Simulation summary

r2SCAN-D4//ωB97X-D3(BJ) predicts that the gas-phase ion-pair dissociation e⁻ + RuOF3 → RuF3⁺ + O⁻ + e⁻ (remark: not checked against measurements; a ground state's spin is unsure) has a 0 K thermochemical limit for the reaction of 13.30 eV.
CCSD(T)//ωB97X-D3(BJ) gives the gas-phase dissociative electron attachment e⁻ + SiHClI2 → SiClI2⁻ + H (remark: not checked against measurements) a 0 K thermochemical limit for the reaction of 0.49 eV.
B2GP-PLYP-D3(BJ)//ωB97X-D3(BJ) predicts that the gas-phase dissociative electron attachment e⁻ + AlCpCl2 → AlCpCl⁻ (rearranged) + Cl (remark: not checked against measurements) has a 0 K thermochemical limit for the reaction of 2.95 eV.
r2SCAN-D4//ωB97X-D3(BJ) predicts that the gas-phase dissociative ionization e⁻ + TaEtCl3 → TaEtCl2 + Cl⁺ + 2 e⁻ (remark: not checked against measurements; a ground state's spin is unsure) has a 0 K thermochemical limit for the reaction of 17.77 eV.
CCSD(T)//ωB97X-D3(BJ) predicts that the gas-phase ion-pair formation e⁻ + TeH(OSiMe3) → Te(OSiMe3)⁺ + H⁻ + e⁻ (remark: not checked against measurements) has a 0 K thermochemical limit for the reaction of 9.79 eV.
B2GP-PLYP-D3(BJ)//ωB97X-D3(BJ) predicts that the electron-induced dipolar dissociation of gaseous MoHF into H⁻ and MoF⁺ (remark: not checked against measurements) has a 0 K thermochemical limit for the reaction of 9.92 eV.
r2SCAN-D4//ωB97X-D3(BJ) gives the gas-phase dissociative ionization e⁻ + RhMe3 → RhMe2⁺ + CH3 + 2 e⁻ (remark: not checked against measurements; a ground state's spin is unsure) a 0 K thermochemical limit for the reaction of 10.28 eV.
PBE0-D3(BJ)//ωB97X-D3(BJ) gives the gas-phase dissociative electron attachment e⁻ + Cu(O2CH) → Cu + O2CH⁻ (remark: not checked against measurements) a 0 K thermochemical limit for the reaction of -0.01 eV.
CCSD(T)//ωB97X-D3(BJ) predicts that the GaI⁺ + H + 2e⁻ channel in electron ionization of gaseous GaHI (remark: not checked against measurements) has a 0 K thermochemical limit for the reaction of 10.13 eV.
PBE0-D3(BJ)//ωB97X-D3(BJ) gives NbCl$_2$⁻ formation by electron attachment to gas-phase NbFCl$_2$ with loss of a neutral fluorine atom (remark: not checked against measurements; a ground state's spin is unsure) a 0 K thermochemical limit for the reaction of 4.64 eV.
B2GP-PLYP-D3(BJ)//ωB97X-D3(BJ) gives the electron-induced dipolar dissociation of gaseous Ge(OAc)$_2$ into Ge(OAc)⁺ and OAc⁻ (remark: not checked against measurements) a 0 K thermochemical limit for the reaction of 7.74 eV.
CCSD(T)//ωB97X-D3(BJ) predicts that the loss of F⁻ from MoSF$_4$ on gas-phase electron attachment to leave neutral MoSF$_3$ (remark: not checked against measurements; some of this molecule's thresholds have a large triples correction) has a 0 K thermochemical limit for the reaction of 1.12 eV.
PBE0-D3(BJ)//ωB97X-D3(BJ) predicts that the gas-phase dissociative ionization e⁻ + TiCl3(NHMe) → TiCl3 + NHMe⁺ (rearranged) + 2 e⁻ (remark: not checked against measurements) has a 0 K thermochemical limit for the reaction of 9.23 eV.
r2SCAN-D4//ωB97X-D3(BJ) gives the gas-phase dissociative ionization e⁻ + Hf(NMe2)(OH)3 → Hf(OH)3 + NMe2⁺ + 2 e⁻ (remark: not checked against measurements; a ground state's spin is unsure; the ion is taken intact, though it has a lower isomer) a 0 K thermochemical limit for the reaction of 12.34 eV.
PBE0-D3(BJ)//ωB97X-D3(BJ) gives the gas-phase dissociative ionization e⁻ + Hf(OMe)2 → Hf(OMe)⁺ + OCH3 + 2 e⁻ (remark: not checked against measurements) a 0 K thermochemical limit for the reaction of 11.09 eV.
PBE0-D3(BJ)//ωB97X-D3(BJ) gives the gas-phase dissociative electron attachment e⁻ + MoCl3(OMe) → MoCl2(OMe) + Cl⁻ (remark: not checked against measurements) a 0 K thermochemical limit for the reaction of -0.13 eV.
PBE0-D3(BJ)//ωB97X-D3(BJ) gives the gas-phase ion-pair formation e⁻ + PdCpF → PdCp⁺ + F⁻ + e⁻ (remark: not checked against measurements; a ground state's spin is unsure) a 0 K thermochemical limit for the reaction of 7.33 eV.
PBE0-D3(BJ)//ωB97X-D3(BJ) predicts that the gas-phase dissociative ionization e⁻ + NF2Br → NF2⁺ + Br + 2 e⁻ (remark: not checked against measurements) has a 0 K thermochemical limit for the reaction of 12.65 eV.
PBE0-D3(BJ)//ωB97X-D3(BJ) gives the YCl$_2$⁺ + I + 2e⁻ channel in electron ionization of gaseous YCl$_2$I (remark: not checked against measurements) a 0 K thermochemical limit for the reaction of 10.41 eV.
ωB97M-V//ωB97X-D3(BJ) predicts that the process e⁻ + WF(NH$_2$) → WF⁻ + NH$_2$ (DEA, gas phase) (remark: not checked against measurements; a ground state's spin is unsure) has a 0 K thermochemical limit for the reaction of 3.28 eV.
PBE0-D3(BJ)//ωB97X-D3(BJ) predicts that the gas-phase dissociative electron attachment e⁻ + Os(OH)3 → Os(OH)2⁻ + OH (remark: not checked against measurements) has a 0 K thermochemical limit for the reaction of 2.05 eV.
r2SCAN-D4//ωB97X-D3(BJ) predicts that the gas-phase dissociative electron attachment e⁻ + ZrCpCl2 → ZrCl2⁻ + Cp (remark: not checked against measurements) has a 0 K thermochemical limit for the reaction of 3.25 eV.
B2GP-PLYP-D3(BJ)//ωB97X-D3(BJ) predicts that the gas-phase dissociative ionization e⁻ + SnH2Me → SnHMe + H⁺ + 2 e⁻ (remark: not checked against measurements) has a 0 K thermochemical limit for the reaction of 15.48 eV.
PBE0-D3(BJ)//ωB97X-D3(BJ) predicts that the gas-phase dissociative ionization e⁻ + W(NtBu)2(NMe2) → W(NtBu)(NMe2)⁺ + NtBu + 2 e⁻ (remark: not checked against measurements; a ground state's spin is unsure) has a 0 K thermochemical limit for the reaction of 11.81 eV.
PBE0-D3(BJ)//ωB97X-D3(BJ) predicts that the gas-phase dissociative electron attachment e⁻ + SnH(vinyl) → Sn(vinyl) + H⁻ (remark: not checked against measurements) has a 0 K thermochemical limit for the reaction of 1.93 eV.
PBE0-D3(BJ)//ωB97X-D3(BJ) predicts that the reaction Si(NH$_2$)(g) + e⁻ → Si⁺(g) + NH$_2$(g) + 2e⁻ (remark: not checked against measurements) has a 0 K thermochemical limit for the reaction of 12.53 eV.
r2SCAN-D4//ωB97X-D3(BJ) gives the gas-phase dissociative electron attachment e⁻ + nPrCOOH → CH3CH2CH2CO2⁻ + H (parent molecule: butyric acid) (remark: not checked against measurements) a 0 K thermochemical limit for the reaction of 1.30 eV.
PBE0-D3(BJ)//ωB97X-D3(BJ) predicts that the gas-phase dissociative ionization e⁻ + Ni(CO)3(CNMe) → Ni(CO)3⁺ + CNMe + 2 e⁻ (CNMe: methyl isocyanide) (remark: not checked against measurements; the double hybrid and the other functionals disagree) has a 0 K thermochemical limit for the reaction of 9.12 eV.
PBE0-D3(BJ)//ωB97X-D3(BJ) gives the electron-induced dipolar dissociation of gaseous BH(NH$_2$)$_2$ into H⁻ and B(NH$_2$)$_2$⁺ (remark: not checked against measurements) a 0 K thermochemical limit for the reaction of 9.67 eV.
r2SCAN-D4//ωB97X-D3(BJ) gives the gas-phase dissociative electron attachment e⁻ + Hf(iPr)Cl3 → HfCl3⁻ + iPr (remark: not checked against measurements) a 0 K thermochemical limit for the reaction of 1.71 eV.
B2GP-PLYP-D3(BJ)//ωB97X-D3(BJ) gives the gas-phase dissociative electron attachment e⁻ + AuMe3(PMe3) → AuMe2(PMe3) + CH3⁻ (remark: not checked against measurements) a 0 K thermochemical limit for the reaction of 2.49 eV.
PBE0-D3(BJ)//ωB97X-D3(BJ) gives the gas-phase ion-pair dissociation e⁻ + NCO → CN⁻ + O⁺ + e⁻ (parent molecule: the neutral radical of the isocyanato ligand) (remark: not checked against measurements) a 0 K thermochemical limit for the reaction of 16.12 eV.